Computed values

Q: What does r²SCAN give for Ti4C2AsS in P-6m2?
A: The states at the Fermi level per eV per atom of its element (Ti 3d) is 0.67, the states at the Fermi level per eV per atom of its element (C 2p) is 0.057, the states at the Fermi level per eV per atom of its element (As 4s) is 0.012, the states at the Fermi level per eV per atom of its element (As 4p) is 0.33 and the states at the Fermi level per eV per atom of its element (S 3p) is 0.055.

Q: What does r²SCAN give for tetragonal SrIr4Si2 in P42/mnm?
A: The states at the Fermi level per eV per atom of its element (Sr 4d) is 0.13, the states at the Fermi level per eV per atom of its element (Ir 5d) is 0.54 and the states at the Fermi level per eV per atom of its element (Si 3p) is 0.14.

Task: estimate the r²SCAN result for monoclinic Sc6SnAs3P2 in C2/m.
Answer: states at the Fermi level per eV per atom of its element (Sc 3d) 0.24, states at the Fermi level per eV per atom of its element (Sn 5s) 0.005, states at the Fermi level per eV per atom of its element (Sn 5p) 0.62, states at the Fermi level per eV per atom of its element (As 4s) 0.003, states at the Fermi level per eV per atom of its element (As 4p) 0.12 and states at the Fermi level per eV per atom of its element (P 3p) 0.070

Task: estimate the r²SCAN result for tetragonal K2Au in I4/mcm.
Answer: states at the Fermi level per eV per atom of its element (Au 5d) 0.011

Task: estimate the r²SCAN result for orthorhombic LaZn2GaGe in Imm2.
Answer: states at the Fermi level per eV per atom of its element (La 5d) 0.32, states at the Fermi level per eV per atom of its element (La 4f) 0.10, states at the Fermi level per eV per atom of its element (Zn 3d) 0.006, states at the Fermi level per eV per atom of its element (Ga 4s) 0.056, states at the Fermi level per eV per atom of its element (Ga 4p) 0.17 and states at the Fermi level per eV per atom of its element (Ge 4s) 0.019

Task: estimate the r²SCAN result for orthorhombic ScNi5B2 in Immm.
Answer: states at the Fermi level per eV per atom of its element (Sc 3d) 0.66, states at the Fermi level per eV per atom of its element (Ni 3d) 0.56 and states at the Fermi level per eV per atom of its element (B 2p) 0.30

Q: What does r²SCAN give for cubic MnNiRuSn in F-43m?
A: The states at the Fermi level per eV per atom of its element (Mn 3d) is 0.14, the states at the Fermi level per eV per atom of its element (Ni 3d) is 0.10, the states at the Fermi level per eV per atom of its element (Ru 4d) is 0.49, the states at the Fermi level per eV per atom of its element (Sn 5s) is 0.020 and the states at the Fermi level per eV per atom of its element (Sn 5p) is 0.18.

Task: estimate the r²SCAN result for LaAu2GaSi in P4/nmm.
Answer: states at the Fermi level per eV per atom of its element (La 5d) 0.58, states at the Fermi level per eV per atom of its element (La 4f) 0.10, states at the Fermi level per eV per atom of its element (Au 5d) 0.093, states at the Fermi level per eV per atom of its element (Ga 4s) 0.053, states at the Fermi level per eV per atom of its element (Ga 4p) 0.28 and states at the Fermi level per eV per atom of its element (Si 3p) 0.32

Task: estimate the r²SCAN result for rhombohedral Zr2GaC in R-3m.
Answer: states at the Fermi level per eV per atom of its element (Zr 4d) 0.41, states at the Fermi level per eV per atom of its element (Ga 4s) 0.018, states at the Fermi level per eV per atom of its element (Ga 4p) 0.27 and states at the Fermi level per eV per atom of its element (C 2p) 0.067

Task: estimate the r²SCAN result for orthorhombic Mg3Ni2Ga3 in Cmcm.
Answer: states at the Fermi level per eV per atom of its element (Ni 3d) 0.41, states at the Fermi level per eV per atom of its element (Ga 4s) 0.067 and states at the Fermi level per eV per atom of its element (Ga 4p) 0.51

Task: estimate the r²SCAN result for orthorhombic Y2Pt5Ga4 in Fmmm.
Answer: states at the Fermi level per eV per atom of its element (Y 4d) 0.64, states at the Fermi level per eV per atom of its element (Pt 5d) 0.21, states at the Fermi level per eV per atom of its element (Ga 4s) 0.037 and states at the Fermi level per eV per atom of its element (Ga 4p) 0.33

Task: estimate the r²SCAN+U result for tetragonal BiFeTaO6 in P42nm.
Answer: states at the Fermi level per eV per atom of its element (Bi 6s) 0.13, states at the Fermi level per eV per atom of its element (Bi 6p) 0.006, states at the Fermi level per eV per atom of its element (Fe 3d) 0.027, states at the Fermi level per eV per atom of its element (Ta 5d) 0.045 and states at the Fermi level per eV per atom of its element (O 2p) 0.053